First-principles data

Crystal	Case	Method	Remark	Result
the product complex of the gas-phase abstraction Zn(C2H5)2 + O → Zn(CH3CH)(C2H5) + OH	triplet	ωB97X-D3(BJ)	-	relative entropy at 298 K and 1 bar (vs. separated reactants) -83.7 J/(mol K); length of the additional Zn-O bond between the two reactants 1.80 Å; Zn-O MBO (additional reactant–reactant bond) 0.94; Hirshfeld group charge Q of the atoms originating from the first reactant 0.47 e; net unpaired spin population on the atoms from the first reactant 1.98
an intermediate of the gas-phase ligand exchange SnCl2 + BBr3 → SnBrCl + BBr2Cl	singlet, with both the old and the new bonds	ωB97X-D3(BJ)	-	relative entropy at 298 K and 1 bar (vs. separated reactants) -165.6 J/(mol K); Hirshfeld group charge Q of the atoms originating from the first reactant 0.17 e
intermediate in the gas-phase exchange of ligands between AlF3 and SnCl4 to give AlClF2 and SnCl3F	2S+1 = 1, both reactant-side and product-side bonds present	ωB97X-D3(BJ)	-	relative entropy at 298 K and 1 bar (vs. separated reactants) -146.6 J/(mol K); Hirshfeld group charge Q of the atoms originating from the first reactant -0.19 e
reactant complex of the gas-phase reaction MoCp2 + Si(OH)2(OSiH3)2 → MoH(OSi(OH)(OSiH3)2)Cp2	triplet; second reactant: a molecular model of a geminal silanol; surface modeled: silica	ωB97X-D3(BJ)	-	relative entropy at 298 K and 1 bar (vs. separated reactants) -178.7 J/(mol K); Hirshfeld group charge Q of the atoms originating from the first reactant 0.09 e; net unpaired spin population on the atoms from the first reactant 1.96
intermediate of the gas-phase reaction Ru(C2H5)Cp(CO)2 + Si(NH2)4 → Ru(C2H5)(NH2)(CO)2 + Si(NH2)3(cyclo[CHCHCHCHCH])	singlet, with both the old and the new bonds; second reactant: a molecular model of an amino group; surface modeled: silicon nitride	ωB97X-D3(BJ)	-	relative entropy at 298 K and 1 bar (vs. separated reactants) -212.3 J/(mol K); length of the additional Ru-N bond between the two reactants 2.15 Å; Ru-N MBO (additional reactant–reactant bond) 0.47; Hirshfeld group charge Q of the atoms originating from the first reactant 0.03 e
intermediate in the gas-phase exchange of ligands between WH3Cl2 and AlH3 to give WH4Cl and AlH2Cl	doublet (S = 1/2), with the breaking bond not yet broken and the forming bond already formed	ωB97X-D3(BJ)	-	relative entropy at 298 K and 1 bar (vs. separated reactants) -156.8 J/(mol K); length of the additional W-Al bond between the two reactants 2.56 Å; W-Al MBO (additional reactant–reactant bond) 0.50; length of the additional W-H bond between the two reactants 1.97 Å; W-H MBO (additional reactant–reactant bond) 0.34; Hirshfeld group charge Q of the atoms originating from the first reactant -0.18 e
reactant complex of the gas-phase abstraction Ni(tmeda)Cl2 + Cl → Ni(CH3N(CH3)CH2CHN(CH3)CH3)Cl2 + HCl	doublet; tmeda: tetramethylethylenediamine	ωB97X-D3(BJ)	spin-contaminated	relative entropy at 298 K and 1 bar (vs. separated reactants) -151.3 J/(mol K); length of the additional Ni-Cl bond between the two reactants 2.20 Å; Ni-Cl MBO (additional reactant–reactant bond) 0.83; Hirshfeld group charge Q of the atoms originating from the first reactant 0.25 e; net unpaired spin population on the atoms from the first reactant 1.01
product-side complex on the gas-phase ligand-exchange pathway from SiH(OCH3)3 + AlH3 to SiH2(OCH3)2 + AlH2(CH3O)	multiplicity: singlet	ωB97X-D3(BJ)	-	relative entropy at 298 K and 1 bar (vs. separated reactants) -167.5 J/(mol K); length of the additional O-Al bond between the two reactants 1.86 Å; O-Al MBO (additional reactant–reactant bond) 0.59; Hirshfeld group charge Q of the atoms originating from the first reactant 0.03 e
the reactant complex of the gas-phase ligand exchange MoHCp(CO)3 + Al(CH3)3 → Mo(CH3)Cp(CO)3 + AlH(CH3)2	singlet	ωB97X-D3(BJ)	-	relative entropy at 298 K and 1 bar (vs. separated reactants) -166.8 J/(mol K); Hirshfeld group charge Q of the atoms originating from the first reactant 0.24 e
intermediate of the gas-phase ligand exchange MnCp2 + Al(CH3)3 → Mn(CH3)Cp + Al(CH3)2Cp	sextet, with both the old and the new bonds	ωB97X-D3(BJ)	a ground state's spin is unsure	relative entropy at 298 K and 1 bar (vs. separated reactants) -184.5 J/(mol K)
reactant complex of the gas-phase protolysis TaH3Cp2 + HCOOH → TaH3(HCOO)Cp + CpH	multiplicity: singlet	ωB97X-D3(BJ)	-	relative entropy at 298 K and 1 bar (vs. separated reactants) -153.5 J/(mol K); Hirshfeld group charge Q of the atoms originating from the first reactant 0.07 e
gas-phase oxidative-addition intermediate (reactants Mo(CO)5 + GeH4, product MoH(GeH3)(CO)5)	2S+1 = 1, both reactant-side and product-side bonds present	ωB97X-D3(BJ)	-	relative entropy at 298 K and 1 bar (vs. separated reactants) -133.4 J/(mol K); Hirshfeld group charge Q of the atoms originating from the first reactant -0.04 e
the product complex of the gas-phase ligand exchange In(C2H5)F2 + Zn(C2H5)2 → In(C2H5)2F + Zn(C2H5)F	singlet	ωB97X-D3(BJ)	-	relative entropy at 298 K and 1 bar (vs. separated reactants) -183.4 J/(mol K); length of the additional F-Zn bond between the two reactants 1.95 Å; F-Zn MBO (additional reactant–reactant bond) 0.42; Hirshfeld group charge Q of the atoms originating from the first reactant -0.18 e
reactant adduct of the vapor-phase abstraction step Al(C2H5)3 + O → Al(C2H4)(C2H5)2 + OH	S = 1	ωB97X-D3(BJ)	-	relative entropy at 298 K and 1 bar (vs. separated reactants) -104.7 J/(mol K); length of the additional Al-O bond between the two reactants 1.76 Å; Al-O MBO (additional reactant–reactant bond) 1.08; Hirshfeld group charge Q of the atoms originating from the first reactant 0.31 e; net unpaired spin population on the atoms from the first reactant 1.05
intermediate complex on the reactant side of the transition state for the gas-phase insertion CuI + SiF2 → Cu(SiF2I)	multiplicity: singlet	ωB97X-D3(BJ)	-	relative entropy at 298 K and 1 bar (vs. separated reactants) -144.1 J/(mol K); Hirshfeld group charge Q of the atoms originating from the first reactant -0.15 e
intermediate in the gas-phase exchange of ligands between In(C2H5)2Cl and Zn(C2H5)2 to give In(C2H5)3 and Zn(C2H5)Cl	singlet, not on the pathway, new bonds present alongside those to be cleaved	ωB97X-D3(BJ)	-	relative entropy at 298 K and 1 bar (vs. separated reactants) -206.7 J/(mol K); Hirshfeld group charge Q of the atoms originating from the first reactant -0.04 e
the reactant complex of the gas-phase protolysis HfF4 + CH3C(O)OH → Hf(CH3C(O)O)F3 + HF	singlet	ωB97X-D3(BJ)	-	relative entropy at 298 K and 1 bar (vs. separated reactants) -155.6 J/(mol K); Hirshfeld group charge Q of the atoms originating from the first reactant -0.20 e